Calculated properties

At the DFT-r2SCAN level, La2Rh3Ir2B4 (lanthanum rhodium iridium boride) in Fmmm, orthorhombic shows a nearest neighbours (Rh–B) of 2.14 Å, a nearest neighbours (Ir–B) of 2.19 Å and a nearest neighbours (La–B) of 3.06 Å.
At the DFT-r2SCAN level, La2YInC (lanthanum yttrium indium carbide) in P4/mmm, tetragonal shows a volume of 27.4 Å³/atom.
At the DFT-r2SCAN level, La4Fe3IrSi4 (lanthanum iron iridium silicide) in P-4m2, tetragonal shows a largest spin moment within a sphere of 2.38 μB.
At the DFT-r2SCAN level, ErFe2Ge2 (erbium iron germanide) in I4/mmm, tetragonal shows a mean Bader basin volume (Er) of 15.6 Å³, a mean Bader basin volume (Fe) of 13.5 Å³ and a mean Bader basin volume (Ge) of 19.7 Å³.
At the DFT-r2SCAN level, Ag5SbSe4 in Cmc2_1, orthorhombic shows an electron mass (along a) of 0.13 m_e, an electron mass (along c) of 0.14 m_e and an electron mass (along b) of 0.28 m_e.
According to DFT-r2SCAN, YRuPdSi2 in I-4m2 has a states at the Fermi level per eV per atom of its element (Y 4d) of 0.71, a states at the Fermi level per eV per atom of its element (Ru 4d) of 0.69, a states at the Fermi level per eV per atom of its element (Pd 4d) of 0.20 and a states at the Fermi level per eV per atom of its element (Si 3p) of 0.25.
At the DFT-r2SCAN level, ScCrPt4Ga2 intermetallic in P4/mmm, tetragonal shows an elastic constant (C11) of 233 GPa, an elastic constant (C12) of 177 GPa, an elastic constant (C13) of 145 GPa, an elastic constant (C33) of 278 GPa, an elastic constant (C44) of 77.9 GPa and an elastic constant (C66) of 111 GPa.
At the DFT-r2SCAN level, ordered CaRh2Sb1.5As0.5 in P-4m2, tetragonal shows a reflectance (450 nm) of 37 %, a reflectance (550 nm) of 47 %, a reflectance (633 nm) of 52 % and a reflectance (650 nm) of 55 %.